GeBrF3 (space group Cmc2_1, no. 36), at 3 GPa | LDA | effective mass of electrons 0.43 mₑ
Cs2GaH4F (space group P4/mmm, no. 123) | r2SCAN | atomic volume 20.4 Å3/atom
W2RuPt2Si4 (space group P3m1) | LDA | ΔEf -0.18 eV/atom
Lu2C3N6 (space group C2/m) | PET-MAD-S 1.6 (machine-learned potential) | ΔEf -0.94 eV/atom
Cs2NaLi2Br5 (space group P1, no. 1), +1.5% axial strain in the [100] direction | evGW0@r2SCAN (remark: doubtful: the cell's symmetry or starting geometry may have kept it from a lower structure) | calculated VBM–CBM gap 7.05 eV
BaSnZrTiO6 (space group P4mm, no. 99), biaxially strained by -1.5% in the (001) plane | PBEsol | hole eff. mass (directional harmonic avg.) 0.645 mₑ | strain energy 2.705 meV per atom | average of the two in-plane principal stresses (tension taken as positive) -2.137 GPa
PbHg2ZnTe4 (space group I-4) | SG4 | ΔEf -0.12 eV/atom
Y3ScGa2Se6 (space group Cm), +1.6% biaxial strain in the (100) plane | PBEsol | D(E) averaged from about 0.4 eV below to about 0.4 eV above EF 0.480 states/eV per atom | strain energy 3.658 meV per atom | average of the two in-plane principal stresses (tension taken as positive) 1.526 GPa